Calculated properties

PET-OMAD-S (machine-learned potential) gives Zn replacing In in AgHfInPd (F-43m) (substitution level 1/8) a substitutional energy of 0.2 eV.
PET-OMat-S (machine-learned potential) gives Li substituting for Zn in TiAu3Zn2 (P4/mmm) (1 in 8) a substitutional energy of -0.8 eV.